First-principles data

We ran r²SCAN on the 24 In atoms in amorphous indium gallium oxide with an atomic In:Ga ratio of 1:2 (quenched sample no. 5, free of defects) (remark: not checked against measurements; a learned potential made the glass) and found that its initial-state σ(ΔE<sub>B</sub>) of In 1s across atoms is 0.25 eV, its lowest initial-state In 1s BE shift relative to the site average is -0.71 eV and its maximum initial-state In 1s binding-energy shift relative to the mean over these atoms is 0.43 eV.

We ran r²SCAN on the 48 In atoms in amorphous indium zinc oxide with an atomic In:Zn ratio of 2:1 (quenched sample no. 3, free of defects) (remark: not checked against measurements; a learned potential made the glass) and found that its initial-state σ(ΔE<sub>B</sub>) of In 1s across atoms is 0.30 eV, its lowest initial-state In 1s BE shift relative to the site average is -0.78 eV and its maximum initial-state In 1s binding-energy shift relative to the mean over these atoms is 0.48 eV.